DFT results

With HSE06, we obtain for Mg_{Ga}-V_{P} in GaP (gallium(III) phosphide) (charge -1, spin 1/2, about Cs symmetry, nucleus: P with 4 Ga at 2.35 to 2.38 Å, 5.85 Å from the atom with the most spin, mean of 2 alike) (remark: the isotropic part lacks core polarization) an isotropic hfcc a(³¹P) of 98.9 MHz and an axial hyperfine parameter b of phosphorus-31 (with A∥ = a + 2b) of 10.6 MHz. Calculations on an O atom (bonded to 3 Ga; 2.58 Å from the defect) at interstitial H (charge -1; as a hydroxyl; nearest metals Zn at 2.5 Å, Ga at 2.5 Å, Zn at 2.6 Å, Ga at 2.8 Å and Ga at 3.0 Å) in a-Ga-Zn-O (cation ratio Ga:Zn = 5:1) with r2SCAN (remark: such values missed their lab check; a learned potential made the glass; metals trap two of the electrons) yield a ¹⁷O NMR quadrupolar coupling parameter C_Q of 6.79 MHz and a quadrupole asymmetry parameter η of 0.18. With HSE06 on r2SCAN geometries, we obtain for cubic SrTiO3 (Pm-3m) with Ge on 6.25% of the Ti sites (1.0×10²¹ cm⁻³) (periodic array of neutral dopants, at the undoped r2SCAN lattice, no spin-orbit coupling) (remark: not checked against measurements) a v_doped/v_undoped (conduction band velocity, supercell folding corrected, at the filling level for one electron per dopant) of 0.97, an unfolded CB spectral weight at EF assuming 1 e⁻ per dopant of 77 %, a Ge character of the conduction band at the Fermi level corresponding to one electron per dopant of 0.1 % and a replaced-atom character of the undoped conduction band at the energy corresponding to a filling of one electron per dopant of 6.1 %. Calculations on the reactant complex of the gas-phase oxidative addition Rh(hfac)(CO)2 + N2H4 → Rh(hfac)(NH2)2(CO)2 (singlet; hfac: hexafluoroacetylacetonate) with r2SCAN-D4//ωB97X-D3(BJ) (remark: not checked against measurements) yield a ΔH(298 K) relative to separated reactants of -33.8 kJ mol⁻¹. With HSE06, we obtain for O at an interstitial site in amorphous In-Ga-Zn oxide (In:Ga:Zn = 3:2:1 at. ratio) (at a site where it rests at charge 0 as a peroxide ion, with O bonded to Ga at 1.89 Å, Ga at 2.06 Å, and O bonded to Ga at 2.08 Å, In at 2.15 Å, In at 2.34 Å, Fermi level at the conduction band minimum, against ½O2) (remark: a learned potential made the glass; not checked against measurements, and a related check on crystals missed; one site in one model) a defect formation energy, q = -2 of -0.86 eV. With PBEsol ΔSCF on r2SCAN+rVV10 geometries, we obtain for a Si atom (in C4H13N2Si; bonded to H and 2 N, and to Ge of the surface) of the adsorbed product of the step Ge-H* + SiH(NMe2)3 → Ge-SiH(NMe2)2* + HNMe2 on dimerized Ge(100) (2×1) with a monolayer of H, one on each dimer atom (areal coverage of 0.78 per square nanometer) (remark: its lab check passed, but had no case like this; the product may have lower forms) a Si 2p3/2 binding energy (referenced to the vacuum level of the adsorbate-free surface, calibrated to one measured line) of 104.94 eV. With PBEsol on HSE06 geometries, we obtain for Sn_{Si}-Te_{Si} in Si (elemental silicon) (charge +1, spin 1/2, about C3v symmetry, nucleus: Si with 4 Si at 2.35 to 2.36 Å, 3.62 Å from the atom with the most spin, mean of 6 alike) (remark: probably depends on the cell's size) a local spin population from Voronoi analysis of 0.010 electrons. With PBE0-D3(BJ)//ωB97X-D3(BJ), we obtain for the gas-phase dissociative ionization e⁻ + MoCl4(thf)2 → MoCl3(thf)2 + Cl⁺ + 2 e⁻ (thf: tetrahydrofuran) (remark: not checked against measurements) a thermodynamic threshold energy at 0 K of 15.95 eV. Calculations on aqueous Ga-N scission with the HF/H3O⁺ pair as the etchant (GaF2(H2O)-NHGa(OH)2(H2O) cluster for GaN) (explicit solvation by 3 extra waters, 1 molar etchant in preassociated form, bond from metal to entering group formed first) with r2SCAN-D4/SMD//B3LYP-D4 (remark: this method missed its lab check; the change with temperature is unreliable; the metal has fewer neighbors than in many solids, so may react far more easily than its film; the metal may hold too few waters; ωB97M-V's barriers on metals are below measured ones; forms with a further bridge, which can be much lower, were left out) yield a log₁₀(k_TST/s⁻¹) per bond (80 °C, [preassociated etchant] = 1 M) of 3.9. Calculations on Ba_{Hf}-F_{O} in m-hafnium dioxide (charge 0, spin 1/2, on the O site with 3 Hf at a mean 2.08 Å, about C1 symmetry, nucleus: Hf with 8 O at 2.04 to 2.88 Å, 2.16 Å from the atom with the most spin) with HSE06 (remark: this charge is never the stable one; the isotropic part lacks core polarization) yield a hafnium-177 hyperfine interaction tensor eigenvalue closest to zero of -9.14 MHz, a hafnium-177 hyperfine interaction tensor eigenvalue with the middle absolute value of -9.52 MHz and a largest-magnitude principal value of the ¹⁷⁷Hf hyperfine tensor of -10.9 MHz. With rev-vdW-DF2, we obtain for Mo(C6H6)2* → Mo(cyclo[CCHCHCHCHCH])(C6H6)* + H* on Mo(321) with 1.2 C6H6 per nm² already adsorbed (slab area 1.67 × 10⁻¹⁴ cm² per cell) (remark: this method missed its lab check on clean surfaces' barriers; DFT didn't follow the whole path) a TS energy vs. gas-phase reactant of -4.16 eV. Calculations on La_{Zr}-H_{i} in zircon (ZrSiO4) (charge +1, spin 1/2, about C1 symmetry, nucleus: Zr with 8 O at 2.06 to 2.30 Å, 2.22 Å from the atom with the most spin) with r2SCAN on HSE06 geometries (remark: this charge is never the stable one; the isotropic part is numerically unsure by about 3 MHz; the isotropic part lacks core polarization; in a test radical the isotropic part was over 25% off the all-electron value) yield an a_iso(⁹¹Zr) of 7.24 MHz.